Task: estimate the RPBE-D3//r2SCAN+rVV10 result for IF5 adsorbed on hydroxylated α-Al2O3(0001), with 15.3 bridging OH per nm² (coverage 0.73 per nm², intact) (remark: not checked against measurements).
Answer: adsorption energy (negative if bound) -1.29 eV

Task: estimate the r2SCAN+rVV10 result for BuSH adsorbed on fluorinated monoclinic HfO2(-111), with 18.3 F per nm² (coverage 0.76 per nm², intact) (remark: not checked against measurements; the surface is metastable, as it has a lower form; a bond of the surface opens).
Answer: adsorption energy (negative if bound) -1.04 eV

Q: What does rev-vdW-DF2//r2SCAN+rVV10 give for SiH3(NMe2) adsorbed on dried amorphous SiO2, with strained, exposed Si and 1.4 free OH per nm² (intact molecule, surface coverage 0.69 nm^-2) (remark: the same calculation in r2SCAN+rVV10 missed its lab check; one small patch, and a learned potential made the glass; the surface is metastable, as it has a lower form; at best metastable, as a reacted form is lower in r2SCAN+rVV10)?
A: The adsorption energy (negative if bound) is -1.65 eV.

Task: estimate the r2SCAN+rVV10 result for adsorbed N2 on clean AlN(10-10) (intact molecule, surface coverage 1.08 nm^-2) (remark: not checked against measurements).
Answer: adsorption energy (negative if bound) -0.48 eV